Li4BaPd2 in P42/mnm, No. 136 by r2SCAN → density 4.45 g cm⁻³, energy above the lowest-energy combination of other phases 8 meV per atom, cohesive energy 2.68 eV atom⁻¹, density of states at the Fermi energy 0.34 per eV per atom